Simulation summary

Q: What does r2SCAN give for ThSi2-type gadolinium disilicide(103) surface?
A: The surface formation energy is 0.8 J m⁻².

Q: What does r2SCAN give for K1 Na1 O7 P2 Zn1 [P21/c]?
A: The atomic volume is 14 Å³/atom.

Task: estimate the a fit to the RPA's screening (on r2SCAN's bands) result for La6Ga11TaO28 [C2].
Answer: inverse screening length 1.39 Å⁻¹

Task: estimate the G0W0 from r2SCAN (with r2SCAN's spin-orbit coupling added) result for O6 Sn1 Ti2 [P42/mnm].
Answer: calculated minimum direct gap minus fundamental gap from G0W0 with spin-orbit coupling 0.00 eV

Q: What does r2SCAN give for Co4 Ga3 Ge1(11-20) surface [R3]?
A: The surface formation energy is 1.7 J m⁻².

Task: estimate the r2SCAN+U result for Ca12Fe8Zr7Si5O48 [P-1].
Answer: magnetization M 0.0 μ_B/atom

Task: estimate the r2SCAN result for Mg1 Rb2 Sn1 Te4(100) surface [I-42m].
Answer: surface formation energy 0.2 J m⁻²

Q: What does HSEsol give for Cu2 Ge1 Mg1 Te4 [I-42m]?
A: The atomic volume is 28 Å³/atom.

Task: estimate the r2SCAN+U result for Ca1 Cr1 O3 [Pnma].
Answer: calculated band gap Eg 0.6 eV

Task: estimate the r2SCAN result for S1 Sc2 Se2 [C2/m].
Answer: mass density 4.01 g cm⁻³, ΔE vs. competing phases 8 meV/atom and energy of cohesion 5.25 eV/atom

Task: estimate the HSE06 result for As4 Si3 [P-43m].
Answer: calculated smallest valence-to-conduction band separation at the same k-point 0.99 eV and calculated E_gap with SO coupling 0.88 eV

Task: estimate the r2SCAN result for Ca3 Cd3 Ga8(013) surface [Immm].
Answer: E_vac − EF 3.4 eV

Q: What does r2SCAN give for Bi1 Ce1 In2 [P4/mmm]?
A: The calculated band gap Eg is 0.0 eV.

Q: What does r2SCAN+rVV10 give for As8 Fe1 Hg7 P8 [P1] (remark: the magnetic order is undecided)?
A: The maximum on-site magnetic moment is 2.47 Bohr magnetons, the saturation magnetisation μ_0M_s is 0.05 T, the absolute DOS spin polarization at EF is 26 % and the ferromagnetic stabilization energy relative to the lowest competing magnetic order is 0.0 meV per magnetic atom.

Task: estimate the r2SCAN+rVV10 result for Al1 N8 Ti7 [Fm-3m].
Answer: ΔHf -1.9 eV/atom

Q: What does r2SCAN+rVV10 give for gamma-diindium triselenide [P61]?
A: The mass density is 5.36 g cm⁻³, the ΔE vs. competing phases is -20 meV/atom and the energy of cohesion is 3.35 eV/atom.
Experiment gives In2Se3 (phase not stated) a density of 5.7 g/cm³ and a cohesive energy of 3.05 eV per atom (heats of formation).